formula & symmetry & system & theory & dNN(Be), bulk, q = -1 [angstrom] & Lowdin charge of Be, bulk defect in charge state -1 [e] \\
\hline
gallium arsenide & F-43m & beryllium on the gallium sublattice at the Ga core of an undissociated 60° perfect dislocation, Burgers vector 1/2⟨110⟩, line along ⟨110⟩, glide plane (111), core structure: glide set, with a 5/7 ring and a single period, one defect per 16.0 Å of line & r2SCAN & 2.29 & 1.36 \\